Relaxed structures from a DFT study of an O vacancy near the interface of Al2O3 on cation-terminated In0.5Ga0.5As(001)

They can include metastable forms and reference structures, such as a clean host or a free molecule. Learned potentials proposed many of the starting structures, and made any amorphous part.

A reaction's end (Al58As48Ga28H4In28O97, charge +2), relaxed in r2SCAN:
263
Lattice="11.849 0 0 0 11.7451 0 0.4268 0.5867 31.418" pbc="T T T"
In 6.546 5.63 0.039
In 0.461 0.109 0.079
Ga 9.106 3.135 0.114
O 7.928 10.622 0.128
Ga 2.677 3.312 0.242
In 11.444 6.61 0.291
In 6.162 0.063 0.46
Ga 2.92 9.177 0.88
Ga 9.004 9.287 0.864
As 4.402 4.738 1.513
As 7.669 1.812 1.669
As 10.277 4.71 1.666
As 1.702 1.669 1.825
As 1.568 7.466 1.84
As 7.562 7.476 1.75
As 10.575 10.781 1.909
As 4.45 10.634 2.008
In 0.074 3.219 3.123
In 5.944 3.271 3.08
Ga 9.045 0.371 3.235
Ga 3.132 6.08 3.19
Ga 8.908 6.076 3.248
In 6.024 8.964 3.287
In 0.111 9.112 3.332
Ga 3.034 0.352 3.394
As 1.72 4.631 4.633
As 7.666 10.537 4.627
As 4.489 1.799 4.72
As 10.339 1.841 4.72
As 7.548 4.628 4.695
As 4.364 7.588 4.733
As 10.324 7.567 4.681
As 1.72 10.547 4.797
In 6.067 0.244 6.125
In 0.13 6.122 6.109
Ga 8.988 9.071 6.128
In 11.919 0.309 6.159
Ga 3.068 3.216 6.153
Ga 8.951 3.228 6.181
In 6.006 6.135 6.167
Ga 3.061 9.076 6.225
As 7.623 1.72 7.642
As 1.703 1.752 7.626
As 4.415 4.668 7.641
As 10.359 4.683 7.612
As 1.685 7.589 7.643
As 7.616 7.623 7.616
As 10.337 10.541 7.611
As 4.456 10.553 7.635
Ga 8.989 0.249 9.088
Ga 3.069 0.273 9.067
In 6.021 3.199 9.089
In 11.94 3.205 9.089
Ga 3.059 6.128 9.086
Ga 9.003 6.157 9.054
In 6.027 9.076 9.104
In 11.922 9.069 9.075
As 7.647 4.688 10.53
As 1.684 10.545 10.523
As 4.426 1.73 10.561
As 10.361 1.71 10.565
As 1.679 4.692 10.563
As 4.437 7.57 10.562
As 10.351 7.589 10.573
As 7.632 10.531 10.58
Ga 3.028 9.045 11.937
In 11.954 0.237 12.034
In 6.06 0.296 12.019
Ga 3.047 3.213 11.973
Ga 9.003 3.218 11.979
In 6.083 6.145 12.031
Ga 8.976 9.035 12.021
In 11.956 6.147 12.061
As 4.453 4.649 13.444
As 4.409 10.492 13.361
As 1.683 1.778 13.468
As 7.652 1.805 13.484
As 10.371 4.638 13.52
As 1.683 7.663 13.532
As 10.335 10.486 13.492
As 7.663 7.582 13.582
Ga 3.118 6.151 14.839
Ga 3.08 11.98 14.752
Ga 9.003 0.279 14.87
In 5.998 9.134 14.896
In 5.986 3.191 14.974
In 11.928 3.172 15.026
Ga 9.023 6.043 15.027
In 11.837 9.017 15.048
As 4.527 1.452 16.31
As 1.884 4.623 16.332
As 1.624 10.698 16.293
As 7.493 10.749 16.313
As 4.503 7.548 16.391
As 10.357 1.608 16.486
As 7.65 4.539 16.51
As 10.4 7.423 16.65
Ga 2.905 9.004 17.449
Ga 8.78 9.093 17.5
Ga 3.121 2.883 17.604
In 6.448 6.442 17.776
In 0.394 0.58 18.017
Ga 8.876 2.862 17.985
In 0.606 6.109 17.986
In 6.109 0.42 18.241
O 1.474 8.009 18.258
O 7.385 8.169 18.395
O 1.588 2.251 18.562
O 7.868 1.517 18.909
O 4.361 3.351 18.932
H 9.658 3.722 19.015
O 2.844 9.956 19.198
O 8.78 10.134 19.153
O 3.421 6.056 19.489
Al 1.267 9.163 19.55
O 4.322 0.73 19.575
Al 7.219 9.315 19.745
O 5.737 10.276 19.682
O 0.674 4.867 19.819
Al 4.632 4.856 19.762
O 6.112 5.854 19.793
Al 1.155 3.122 20.028
O 11.422 9.11 20.012
O 11.76 11.601 19.971
Al 10.156 10.697 20.152
Al 4.082 10.832 20.158
Al 4.408 2.278 20.547
Al 8.048 1.517 20.722
O 11.507 2.557 20.772
O 6.3 2.24 20.883
Al 3.207 6.811 20.983
O 2.057 8.244 21.022
O 9.655 0.568 21.06
O 2.595 3.027 21.059
H 11.968 7.076 21.231
O 7.225 8.258 21.203
H 1.226 7.708 21.285
O 4.774 4.064 21.368
Al 0.514 5.506 21.438
Al 6.246 6.745 21.355
O 8.585 3.139 21.481
Al 11.472 0.892 21.637
Al 10.921 8.594 21.646
O 9.543 9.757 21.564
O 3.211 10.624 21.815
Al 10.305 3.318 21.922
Al 6.748 3.722 21.913
O 7.403 11.95 21.874
O 2.212 5.727 22.012
O 4.604 7.049 21.966
O 4.342 1.218 22.131
O 10.904 4.974 22.245
O 1.294 0.953 22.373
Al 3.126 4.104 22.441
O 6.934 5.476 22.377
O 9.854 7.487 22.506
Al 6.034 1.108 22.581
Al 8.402 8.636 22.567
Al 2.194 9.368 22.605
O 0.386 9.185 22.661
Al 2.919 0.427 22.818
Al 9.02 11.482 22.794
O 10.904 11.494 23.05
O 11.056 2.342 23.202
O 6.547 2.712 23.346
O 1.587 3.819 23.56
Al 10.236 6.106 23.554
O 4.187 4.781 23.71
O 2.903 8.15 23.668
O 8.519 10.016 23.747
Al 1.067 2.105 23.783
O 8.866 1.197 23.901
Al 3.801 6.582 23.878
O 7.596 7.718 23.874
Al 11.873 10.391 23.976
Al 7.212 6.026 24.089
O 1.873 10.414 24.165
O 6.203 0.458 24.332
O 2.827 1.383 24.327
O 8.921 5.215 24.256
O 11.771 6.405 24.414
Al 7.36 1.777 24.585
O 5.314 6.84 24.732
Al 1.18 5.139 24.755
Al 10.326 1.681 24.883
O 12.112 1.406 25.194
Al 2.444 9.014 25.174
Al 8.176 8.962 25.157
Al 5.051 4.61 25.264
O 6.796 4.778 25.266
O 2.633 5.973 25.251
O 11.03 9.599 25.281
O 6.36 9.551 25.414
O 9.508 7.57 25.545
O 10.266 3.368 25.743
Al 8.544 4.144 25.71
Al 11.423 7.812 25.743
Al 6.077 11.239 25.827
Al 3.698 1.466 25.887
Al 5.424 8.165 25.936
O 4.644 3.009 25.97
O 7.855 2.517 26.05
O 9.749 0.499 26.24
O 1.261 8.335 26.239
O 1.055 4.293 26.303
O 3.758 8.737 26.27
O 4.558 11.786 26.486
O 8.6 9.692 26.743
Al 0.742 1.051 26.839
Al 10.273 10.528 26.764
O 4.539 5.35 26.901
O 11.167 6.559 27.046
O 2.397 1.49 27.112
Al 11.42 3.671 27.091
Al 2.637 5.093 27.05
Al 9.399 6.644 27.061
O 6.601 7.449 27.087
O 12.101 11.18 27.084
O 6.94 12.055 27.179
O 8.755 5.026 27.258
Al 8.464 1.265 27.355
Al 2.623 8.081 27.656
O 11.537 2.066 27.843
Al 4.877 3.646 27.754
O 1.927 6.442 27.99
Al 5.623 6.317 28.147
Al 7.637 8.812 28.078
O 3.124 3.793 28.213
O 10.837 9.441 28.228
O 4.185 7.527 28.444
O 6.056 9.687 28.444
Al 5.438 12.079 28.366
O 4.927 2.064 28.457
O 8.81 2.639 28.533
O 6.288 4.597 28.47
Al 12.116 6.197 28.467
O 8.888 7.453 28.472
Al 12.223 10.413 28.645
Al 8.035 4.202 28.734
O 11.763 4.484 28.682
O 1.971 9.512 28.708
Al 3.092 1.931 28.762
O 9.261 12.01 28.769
O 3.728 11.877 29.126
Al 10.559 1.407 29.224
Al 5.208 8.548 29.462
Al 10.008 8.462 29.484
O 8.444 9.481 29.551
O 6.229 7.109 29.746
O 11.437 7.172 29.692
O 11.746 11.772 29.729
Al 3.04 10.464 29.782
Al 8.111 11.15 29.797
O 6.552 12.013 29.824
O 1.719 2.113 29.9
Al 0.646 3.524 30.028
O 8.341 4.738 30.437
O 10.894 2.673 30.56
O 4.19 9.37 30.602
H 4.13 3.242 30.677
O 1.505 4.646 31.056
O 10.488 8.822 31.191
O 2.148 10.782 31.256

A reaction's end (Al58As48Ga28H4In28O97, charge +2), relaxed in r2SCAN:
263
Lattice="11.849 0 0 0 11.7451 0 0.4268 0.5867 31.418" pbc="T T T"
In 6.542 5.644 0.029
In 0.48 0.099 0.077
Ga 9.111 3.145 0.123
O 7.921 10.603 0.147
Ga 2.688 3.319 0.253
In 11.444 6.615 0.284
In 6.162 0.055 0.478
Ga 2.931 9.156 0.863
Ga 9.011 9.28 0.878
As 4.41 4.744 1.514
As 7.673 1.812 1.667
As 10.283 4.716 1.67
As 1.709 1.666 1.825
As 1.571 7.459 1.835
As 7.563 7.472 1.752
As 10.584 10.781 1.904
As 4.443 10.621 2.006
In 0.078 3.216 3.121
In 5.948 3.271 3.079
Ga 9.05 0.37 3.231
Ga 3.133 6.078 3.19
Ga 8.91 6.076 3.25
In 6.025 8.961 3.287
In 0.118 9.111 3.327
Ga 3.033 0.347 3.394
As 1.723 4.628 4.63
As 7.666 10.539 4.62
As 4.491 1.797 4.715
As 10.34 1.841 4.717
As 7.548 4.628 4.694
As 4.364 7.587 4.732
As 10.325 7.573 4.677
As 1.718 10.547 4.797
In 6.067 0.243 6.121
In 0.131 6.123 6.101
Ga 8.986 9.076 6.125
In 11.916 0.308 6.159
Ga 3.068 3.212 6.151
Ga 8.95 3.229 6.178
In 6.006 6.134 6.167
Ga 3.059 9.076 6.222
As 7.62 1.724 7.637
As 1.7 1.751 7.624
As 4.411 4.669 7.638
As 10.361 4.686 7.602
As 1.682 7.592 7.636
As 7.614 7.627 7.612
As 10.33 10.547 7.611
As 4.453 10.554 7.628
Ga 9.009 6.162 9.042
Ga 3.064 0.268 9.062
Ga 8.984 0.262 9.089
In 6.016 3.198 9.086
In 11.934 3.205 9.084
Ga 3.054 6.131 9.079
In 6.018 9.076 9.1
In 11.914 9.067 9.068
As 7.654 4.691 10.51
As 1.671 10.545 10.517
As 4.416 1.729 10.554
As 10.354 1.727 10.572
As 1.673 4.697 10.555
As 4.426 7.571 10.557
As 10.353 7.585 10.571
As 7.624 10.537 10.568
Ga 3.001 9.034 11.933
In 11.951 0.247 12.028
In 6.054 0.299 12.011
Ga 3.04 3.219 11.96
Ga 8.998 3.244 11.99
In 6.096 6.15 12.005
Ga 8.978 9.049 12.003
In 11.954 6.139 12.069
As 4.376 10.5 13.335
As 4.485 4.633 13.409
As 1.657 1.812 13.47
As 7.646 1.814 13.475
As 1.664 7.658 13.55
As 10.336 10.491 13.476
As 10.344 4.677 13.556
As 7.672 7.587 13.55
Ga 3.05 11.991 14.727
Ga 3.147 6.13 14.791
In 6.002 9.141 14.823
Ga 8.988 12.018 14.849
In 11.83 3.133 15.047
In 5.979 3.176 14.986
Ga 9.046 6.14 15.091
In 11.749 8.961 15.067
As 1.969 4.472 16.234
As 1.555 10.707 16.225
As 4.549 1.381 16.306
As 4.535 7.538 16.329
As 7.436 10.778 16.268
As 10.32 1.557 16.539
As 7.663 4.525 16.505
As 10.407 7.455 16.767
Ga 2.967 9.091 17.288
Ga 8.724 9.111 17.39
Ga 3.128 2.741 17.623
In 6.455 6.418 17.755
Ga 8.852 2.852 18.018
In 0.363 0.485 18.067
O 1.665 7.929 18.142
In 6.117 0.382 18.253
In 1.585 5.863 18.266
O 7.37 8.161 18.345
O 1.591 2.147 18.62
O 7.835 1.508 18.96
O 4.3 3.344 18.964
H 11.253 8.32 19.023
H 9.618 3.697 19.068
O 2.905 10.019 19.061
O 8.677 10.203 19.101
Al 1.568 8.961 19.535
O 4.347 0.735 19.6
O 3.333 6.004 19.561
Al 7.194 9.282 19.698
O 5.737 10.269 19.664
Al 4.618 4.827 19.802
O 6.042 5.878 19.784
O 11.619 8.843 19.767
O 0.752 4.745 19.892
O 11.599 11.502 20.014
Al 1.159 3.002 20.104
Al 4.089 10.827 20.144
Al 9.925 10.837 20.176
Al 4.379 2.254 20.601
Al 7.958 1.55 20.772
O 11.474 2.472 20.792
O 6.26 2.277 20.929
O 2.26 8.274 20.971
O 9.543 0.58 21.146
O 2.599 2.946 21.126
Al 3.16 6.812 21.097
H 11.937 6.995 21.086
O 7.239 8.233 21.163
O 4.734 4.07 21.404
Al 6.247 6.736 21.36
O 9.665 9.556 21.358
O 8.557 3.136 21.538
Al 0.51 5.506 21.455
Al 11.027 8.414 21.523
Al 11.435 0.835 21.682
O 3.226 10.617 21.776
Al 10.294 3.283 21.948
O 7.338 11.984 21.95
Al 6.728 3.727 21.972
O 4.617 6.963 21.997
O 2.196 5.676 22.075
O 4.308 1.195 22.188
O 10.92 4.921 22.268
O 1.262 0.894 22.403
O 6.94 5.473 22.384
Al 3.115 4.069 22.488
O 9.911 7.432 22.496
Al 8.488 8.595 22.481
O 0.4 9.203 22.5
Al 2.218 9.276 22.483
Al 5.976 1.111 22.676
Al 8.945 11.588 22.892
Al 2.888 12.082 22.855
O 10.831 11.468 23.056
O 11.039 2.304 23.227
O 6.49 2.725 23.409
O 1.605 3.766 23.609
Al 10.249 6.07 23.566
O 2.907 8.107 23.635
O 8.561 10.001 23.636
Al 1.073 2.063 23.809
O 4.196 4.746 23.752
O 7.645 7.722 23.817
Al 3.832 6.557 23.903
Al 11.867 10.332 23.865
O 8.823 1.259 23.984
Al 7.197 6.051 24.101
O 1.876 10.382 24.068
O 8.919 5.213 24.271
O 6.185 0.473 24.408
O 2.815 1.31 24.366
O 11.792 6.38 24.413
Al 7.304 1.821 24.675
O 5.364 6.869 24.705
Al 1.203 5.122 24.765
Al 10.328 1.706 24.929
Al 2.454 9.008 25.109
Al 8.208 8.963 25.089
O 12.108 1.432 25.231
O 11.063 9.582 25.225
Al 5.075 4.522 25.273
O 6.804 4.776 25.27
O 2.649 5.968 25.266
O 6.398 9.557 25.383
O 9.534 7.566 25.52
Al 8.552 4.163 25.731
Al 11.449 7.799 25.717
O 10.27 3.385 25.77
Al 3.703 1.417 25.916
Al 5.446 8.181 25.918
Al 6.097 11.218 25.884
O 4.681 2.941 25.993
O 7.849 2.551 26.123
O 1.285 8.335 26.202
O 3.772 8.757 26.213
O 9.759 0.506 26.265
O 1.069 4.297 26.324
O 4.574 11.755 26.548
O 8.629 9.7 26.682
Al 10.31 10.522 26.722
Al 0.751 1.054 26.861
O 4.565 5.317 26.88
O 11.187 6.569 27.04
Al 9.42 6.658 27.047
O 2.409 1.479 27.143
Al 11.435 3.679 27.111
Al 2.656 5.095 27.056
O 6.629 7.452 27.059
O 12.115 11.175 27.064
O 6.961 12.064 27.209
O 8.767 5.049 27.271
Al 8.481 1.275 27.396
Al 2.635 8.093 27.606
Al 4.895 3.634 27.776
O 11.55 2.074 27.863
O 1.945 6.455 27.984
Al 7.661 8.832 28.036
Al 5.65 6.313 28.114
O 3.142 3.795 28.22
O 10.844 9.45 28.207
O 4.211 7.534 28.375
O 8.902 7.475 28.449
O 6.063 9.69 28.394
Al 5.439 12.075 28.392
O 4.94 2.063 28.497
O 6.307 4.597 28.469
Al 12.135 6.21 28.464
O 8.851 2.66 28.561
Al 12.233 10.416 28.631
Al 8.057 4.216 28.744
O 11.776 4.499 28.697
O 1.982 9.515 28.678
Al 3.103 1.934 28.789
O 9.263 12.036 28.812
Al 10.569 1.425 29.245
O 3.729 11.882 29.157
Al 5.219 8.549 29.419
Al 10.015 8.477 29.47
O 8.448 9.497 29.519
O 6.229 7.109 29.723
O 11.45 7.191 29.682
O 11.767 11.777 29.718
Al 3.04 10.452 29.772
Al 8.117 11.154 29.816
O 6.548 11.992 29.846
O 1.727 2.126 29.918
Al 0.656 3.538 30.047
O 8.351 4.756 30.445
O 10.909 2.684 30.58
O 4.198 9.354 30.573
H 4.136 3.249 30.685
O 1.518 4.661 31.068
O 10.481 8.825 31.182
O 2.145 10.753 31.248

A reaction's end (Al58As48Ga28H4In28O97, charge +2), relaxed in r2SCAN:
263
Lattice="11.849 0 0 0 11.7451 0 0.4268 0.5867 31.418" pbc="T T T"
In 6.546 5.646 0.047
In 0.455 0.114 0.088
Ga 9.106 3.146 0.118
O 7.918 10.617 0.138
Ga 2.679 3.319 0.248
In 11.436 6.621 0.291
In 6.16 0.069 0.475
Ga 2.913 9.19 0.881
Ga 9.001 9.287 0.875
As 4.397 4.748 1.512
As 7.667 1.823 1.669
As 10.274 4.719 1.668
As 1.693 1.68 1.826
As 1.561 7.476 1.836
As 7.555 7.483 1.759
As 10.569 10.786 1.912
As 4.441 10.642 2.014
In 0.066 3.226 3.131
In 5.936 3.279 3.083
Ga 9.038 0.378 3.239
Ga 3.122 6.088 3.191
Ga 8.901 6.082 3.254
In 6.013 8.972 3.295
In 0.103 9.116 3.337
Ga 3.022 0.361 3.398
As 1.711 4.64 4.634
As 7.656 10.546 4.628
As 4.479 1.807 4.719
As 10.329 1.848 4.723
As 7.538 4.634 4.695
As 4.351 7.594 4.735
As 10.313 7.576 4.683
As 1.709 10.556 4.798
In 6.053 0.25 6.128
In 0.117 6.129 6.113
Ga 8.975 9.079 6.133
In 11.906 0.313 6.164
Ga 3.057 3.222 6.156
Ga 8.938 3.234 6.185
In 5.994 6.139 6.17
Ga 3.045 9.083 6.229
As 7.607 1.729 7.641
As 1.691 1.758 7.627
As 4.401 4.674 7.641
As 10.346 4.689 7.611
As 1.666 7.6 7.643
As 7.602 7.63 7.616
As 10.322 10.55 7.613
As 4.44 10.56 7.634
Ga 3.051 0.275 9.072
Ga 8.973 0.262 9.089
In 6.003 3.202 9.093
In 11.924 3.208 9.09
Ga 3.04 6.134 9.082
Ga 8.99 6.163 9.054
In 6.004 9.078 9.104
In 11.899 9.074 9.083
As 7.631 4.693 10.525
As 1.662 10.551 10.528
As 4.404 1.735 10.565
As 10.345 1.722 10.568
As 1.665 4.696 10.558
As 4.411 7.572 10.556
As 10.333 7.589 10.578
As 7.611 10.539 10.566
Ga 2.993 9.033 11.942
In 11.936 0.25 12.041
In 6.042 0.296 12.015
Ga 3.027 3.221 11.978
Ga 8.99 3.235 11.985
In 6.059 6.146 12.021
Ga 8.946 9.045 12.012
In 11.945 6.143 12.065
As 4.376 10.493 13.344
As 4.445 4.644 13.448
As 1.651 1.807 13.487
As 7.636 1.807 13.473
As 10.333 4.674 13.533
As 10.321 10.482 13.473
As 7.625 7.59 13.556
As 1.651 7.661 13.55
Ga 3.042 11.97 14.737
Ga 3.111 6.152 14.84
Ga 8.976 12.006 14.844
In 5.967 9.135 14.874
In 5.983 3.185 14.981
In 11.832 3.159 15.04
Ga 9.05 6.156 15.055
In 11.727 8.946 15.067
As 1.564 10.67 16.23
As 4.549 1.388 16.291
As 1.908 4.534 16.318
As 7.482 10.725 16.29
As 4.471 7.557 16.397
As 10.329 1.557 16.497
As 7.675 4.529 16.485
As 10.428 7.38 16.734
Ga 2.862 9.045 17.43
Ga 8.787 9.046 17.426
Ga 3.144 2.787 17.582
In 6.458 6.428 17.716
In 0.405 0.52 17.996
Ga 8.858 2.83 17.976
In 6.119 0.341 18.214
O 1.504 7.947 18.264
O 7.362 8.16 18.341
In 1.446 5.89 18.397
O 1.623 2.181 18.604
O 7.844 1.478 18.901
O 4.312 3.339 18.96
H 9.652 3.636 19.035
O 8.772 10.105 19.118
O 2.797 9.971 19.16
H 9.464 6.365 19.467
O 4.33 0.696 19.569
O 3.328 6.013 19.561
Al 1.326 9.005 19.647
O 6.053 5.889 19.75
Al 7.214 9.286 19.696
O 5.719 10.236 19.663
Al 4.631 4.848 19.756
O 11.71 11.598 19.954
Al 1.22 2.999 20.091
O 0.866 4.769 20.144
O 11.463 9.054 20.065
Al 10.122 10.696 20.11
Al 4.053 10.795 20.143
H 9.387 6.131 20.17
Al 4.449 2.211 20.538
Al 8.034 1.484 20.704
O 11.532 2.541 20.824
O 6.302 2.213 20.881
O 2.101 8.232 21.044
O 9.638 0.573 21.052
Al 3.163 6.871 21.065
O 2.654 2.983 21.156
O 7.248 8.241 21.171
Al 6.264 6.735 21.326
O 4.847 4.067 21.354
O 8.575 3.125 21.466
Al 11.453 0.844 21.607
O 9.528 9.793 21.554
Al 10.936 8.698 21.694
O 3.195 10.623 21.797
Al 10.278 3.313 21.927
Al 6.789 3.695 21.904
Al 0.801 4.93 21.92
O 7.399 11.925 21.869
O 4.64 7.013 21.955
O 4.346 1.187 22.156
O 2.395 5.721 22.192
O 10.923 4.976 22.255
O 6.973 5.458 22.34
O 1.271 0.951 22.363
Al 3.359 4.065 22.427
O 9.911 7.504 22.472
Al 8.407 8.625 22.539
Al 2.198 9.286 22.529
Al 6.039 1.074 22.591
O 0.395 9.159 22.741
Al 9.018 11.462 22.78
Al 2.892 12.14 22.842
O 10.911 11.475 23.029
O 11.016 2.353 23.227
O 6.561 2.694 23.338
O 1.376 3.92 23.428
Al 10.257 6.121 23.529
O 2.939 8.152 23.676
O 8.524 9.994 23.732
Al 1.012 2.106 23.757
O 4.24 4.709 23.767
Al 3.772 6.535 23.843
O 7.605 7.696 23.846
O 8.866 1.166 23.904
Al 11.917 10.426 23.992
Al 7.253 5.999 24.053
O 1.929 10.47 24.133
O 8.954 5.212 24.237
O 2.791 1.515 24.289
O 6.216 12.188 24.33
O 11.78 6.427 24.407
Al 7.366 1.764 24.586
O 5.287 6.789 24.735
Al 1.145 5.177 24.817
Al 10.307 1.677 24.897
Al 8.173 8.958 25.144
Al 2.484 9.054 25.147
O 12.1 1.382 25.182
Al 5.094 4.666 25.317
O 6.839 4.794 25.272
O 2.644 5.926 25.253
O 11.04 9.638 25.286
O 6.354 9.539 25.395
O 9.52 7.586 25.527
O 10.276 3.37 25.749
Al 8.565 4.148 25.711
Al 11.435 7.857 25.734
Al 6.055 11.23 25.822
Al 3.691 1.52 25.864
Al 5.422 8.143 25.91
O 7.868 2.519 26.039
O 4.669 3.042 25.997
O 1.285 8.36 26.199
O 9.739 0.507 26.257
O 1.059 4.26 26.304
O 3.773 8.743 26.268
O 4.524 11.807 26.42
O 8.593 9.699 26.729
Al 0.743 1.059 26.835
Al 10.266 10.539 26.764
O 4.547 5.372 26.938
O 11.187 6.587 27.03
Al 9.416 6.66 27.047
O 2.394 1.519 27.096
Al 11.411 3.668 27.107
Al 2.655 5.089 27.063
O 6.594 7.458 27.084
O 12.106 11.191 27.091
O 6.916 12.062 27.174
O 8.782 5.038 27.255
Al 8.448 1.272 27.366
Al 2.631 8.096 27.64
O 11.534 2.064 27.846
Al 4.888 3.651 27.782
O 1.928 6.452 27.966
Al 7.631 8.824 28.067
O 3.131 3.798 28.225
Al 5.625 6.338 28.167
O 10.831 9.451 28.222
O 6.049 9.71 28.436
Al 5.442 12.08 28.382
O 4.927 2.064 28.472
O 8.797 2.654 28.525
O 6.299 4.614 28.479
Al 12.121 6.212 28.462
O 4.18 7.544 28.458
O 8.889 7.465 28.454
Al 12.22 10.418 28.648
Al 8.047 4.224 28.737
O 11.768 4.497 28.678
O 1.965 9.513 28.704
Al 3.09 1.93 28.756
O 9.246 12.024 28.782
O 3.72 11.87 29.098
Al 10.562 1.401 29.232
Al 10.001 8.47 29.479
Al 5.208 8.571 29.463
O 8.436 9.488 29.54
O 6.237 7.136 29.749
O 11.437 7.185 29.685
O 11.737 11.771 29.736
Al 3.033 10.466 29.777
Al 8.105 11.153 29.81
O 6.548 12.017 29.836
O 1.714 2.111 29.889
Al 0.648 3.528 30.028
O 8.352 4.758 30.437
O 10.892 2.681 30.554
O 4.191 9.389 30.604
H 4.125 3.239 30.684
O 1.509 4.651 31.048
O 10.476 8.827 31.186
O 2.144 10.792 31.249
